According to r2SCAN+rVV10 with HSE06 band edges, tetragonal NdOBr(001) on top of cubic CdTe(100) (remark: 4f levels left out) has a valence offset (film less substrate) of -2.86 eV and a conduction offset (film less substrate) of 1.35 eV. According to r²SCAN, WNiP (P-62m, no. 189) has a formation energy of -0.35 eV per atom. According to r2SCAN+rVV10, cubic Nb(110)/hexagonal Ru7B3(11-20) has a work of separation of 5.97 J/m², a shortest distance across of 2.41 Å and a contact potential of -0.0938 eV. According to r2SCAN+rVV10 with HSE06 band edges, a film of orthorhombic CrB(010) on cubic MgO(100), lattice match 2 (remark: this method failed a lab check: a barrier's change between two metals on one substrate) has an electron barrier of 2.88 eV and a hole barrier of 3.81 eV. At the r2SCAN+rVV10 level, rhombohedral LiPb(11-20)/cubic NaCl(100), lattice match 2 shows a shortest distance across of 2.49 Å and an interface dipole of 1.13 eV. At the r2SCAN+rVV10 level, orthorhombic CsO(010)/orthorhombic Bi2O2S(110) shows a work of separation of 0.507 J/m², a shortest distance across of 2.29 Å and an interface dipole of -1.13 eV. At the r2SCAN+rVV10 with HSE06 band edges level, a film of cubic Al(111) on rhombohedral MgTiO3(0001) (remark: this method failed a lab check: a barrier's change between two metals on one substrate) shows an electron barrier of 0.905 eV and a hole barrier of 4.36 eV. At the r2SCAN+rVV10 level, Fm-3m CaTe(100) on Pa-3 RuTe2(100) shows a work of separation of 0.691 J/m², a shortest distance across of 3.06 Å and an interface dipole of -0.817 eV. According to r2SCAN+rVV10, cubic VTc(111)/cubic CdF2(111) (remark: this method failed a lab check: work of separation) has a work of separation of 1.70 J/m². At the r²SCAN level, Pt3Pd on amorphous HfSiO4 (remark: a learned potential made the glass) shows a work function of the parted electrode of 5.08 eV and a unrelaxed work of separation of 0.824 J/m². At the r2SCAN with HSE06 band edges level, Nb on InAs(110) (remark: this method failed a lab check: a barrier's change between two contacts on one III–V crystal; this method failed a lab check: a barrier's change between two nitrides or other such compounds on Si or Ge) shows an electron barrier of -0.275 eV and a hole barrier of 0.524 eV. According to r²SCAN, MnFe5RhPt (P4mm, no. 99) has a density of 10.12 g/cm³, an energy above competing phases of 53 meV/atom, a cohesive energy of 4.93 eV/atom and a states at Fermi level of 0.39 per eV per atom. At the r2SCAN+rVV10 level, cubic LiCl(100)/tetragonal Cu2ZnGeS4(001) shows a work of separation of 0.477 J/m², a shortest distance across of 2.63 Å and an interface dipole of -0.752 eV. At the r2SCAN+rVV10 level, cubic Fe(110)/rhombohedral CdCl2(0001), lattice match 2 shows a shortest distance across of 2.41 Å and an interface dipole of 0.528 eV. At the r²SCAN level, Nb2GaN (P6_3/mmc, no. 194) shows a formation energy of -0.81 eV per atom. At the r2SCAN+rVV10 level, cubic BaF2(110)/cubic Mg2Si(110), lattice match 3 shows a work of separation of 1.07 J/m², a shortest distance across of 1.98 Å and an interface dipole of -2.69 eV. At the r2SCAN+rVV10 level, P42/nmc ZrO2(100) on R-3m Sb2Te2Se(0001), fit 2 shows a work of separation of 0.475 J/m², a shortest distance across of 3.17 Å and an interface dipole of 0.374 eV. At the r2SCAN+rVV10 level, hexagonal BN(0001)/rhombohedral ZnTiO3(0001), lattice match 3 shows a work of separation of 0.533 J/m², a shortest distance across of 2.21 Å and an interface dipole of -0.791 eV. At the r2SCAN+rVV10 level, cubic TaN(100)/trigonal MgO2H2(0001) (remark: this method failed a lab check: work of separation) shows a work of separation of 0.557 J/m². According to r2SCAN+rVV10, orthorhombic SrBi2Ta2O9(100)/orthorhombic CaSnO3(010) has a work of separation of 2.16 J/m², a shortest distance across of 2.04 Å and an interface dipole of 1.73 eV. According to r2SCAN+rVV10, cubic SrS(100)/cubic PbTe(100) has a work of separation of 0.406 J/m², a shortest distance across of 2.96 Å and an interface dipole of -0.570 eV. At the HSE06 + SOC level, the Ga0.6875Al0.3125As–Al0.6875In0.3125P heterointerface, pseudomorphic on GaAs(001) shows an electron barrier from the first layer into the second of -0.260 eV, a hole barrier from the first layer into the second of 0.629 eV, a computed first layer's gap of 1.72 eV and a computed second layer's gap of 2.09 eV. According to r2SCAN+rVV10 with HSE06 band edges, cubic PbF2(111) on top of trigonal InSiTe3(0001) has a valence offset (film less substrate) of -2.11 eV and a conduction offset (film less substrate) of 2.45 eV. According to r2SCAN+rVV10 with HSE06 band edges, a bilayer with HfSSe on top of HfSeS has an electron barrier from the lower sheet into the upper of -0.0633 eV. At the r2SCAN+rVV10 level, cubic NiAl(111)/triclinic In4Sn3O12(001), lattice match 2 (remark: this method failed a lab check: work of separation) shows a work of separation of 2.78 J/m². At the r2SCAN+rVV10 with HSE06 band edges level, cubic KTaO3(110) on top of orthorhombic V2MoO8(010) shows a valence offset (film less substrate) of -0.476 eV and a conduction offset (film less substrate) of 1.01 eV. According to r2SCAN+rVV10, a Ta(110) coating on CaZrO3(001) (orthorhombic perovskite structure) has a spacing of 1.99 Å. According to r2SCAN+rVV10, hexagonal V2AlC(0001)/hexagonal K3Sb(0001) (remark: this method failed a lab check: work of separation) has a work of separation of 0.637 J/m². According to r2SCAN+rVV10 with HSE06 band edges, a film of cubic Fe(110) on rhombohedral GaF3(10-14) (remark: this method failed a lab check: a barrier's change between two metals on one substrate) has an electron barrier of 2.02 eV and a hole barrier of 5.74 eV. At the r2SCAN+rVV10 level, hexagonal NbN(10-10)/W(110) (Pm-3n) shows a work of separation of 3.94 J/m², a shortest distance across of 1.95 Å and a contact potential of 0.686 eV. At the r2SCAN+rVV10 level, tetragonal ZnIn2Se4(100)/cubic ZnSe(110) shows a work of separation of 0.280 J/m², a shortest distance across of 2.41 Å and an interface dipole of 0.598 eV. According to r2SCAN+rVV10 with HSE06 band edges, cubic KH(100) on top of orthorhombic AlInN2(100) [wurtzite (11-20)] has a valence offset (film less substrate) of -2.67 eV and a conduction offset (film less substrate) of -0.683 eV.